tetragonal PdS, Cl-on-S substitution by derived from HSE06, and from a hydrogen-like model (on r2SCAN's band mass), and from the study of a defect (r2SCAN, against HSE06's band edges) → ionized donor formation energy with the Fermi level at the conduction band minimum 0.49 eV
strontium gallium oxide Sr₅Ga₆O₁₄ [P2₁/c, monoclinic], Sn-on-Ga substitution by derived from HSE06, and from the study of a defect (r2SCAN, against HSE06's band edges, with one trapped carrier's self-interaction removed) → ionized donor formation energy with the Fermi level at the conduction band minimum 2.60 eV